First-principles data

## monoclinic Si2GeSn [#10], +1.5% biaxial strain in the (010) plane
DFT (r2SCAN) results
distance from Ge to its farthest first-shell neighbor: 2.576 Å
strain along the (010) plane normal: -0.784 %

## monoclinic PbGe3Si14C2 [#6], +1% biaxial strain in the (100) plane
DFT (r2SCAN) results
distance from Ge to its farthest first-shell neighbor: 2.469 Å
strain along the (100) plane normal: -0.508 %

## Cu2GeS3 [Imm2]
DFT (r2SCAN) results
distance from Ge to its farthest first-shell neighbor: 2.357 Å

## monoclinic AgGe2Te3 [#15], +1% biaxial strain in the (010) plane
DFT (r2SCAN) results
distance from Ge to its farthest first-shell neighbor: 3.017 Å
strain along the (010) plane normal: -0.834 %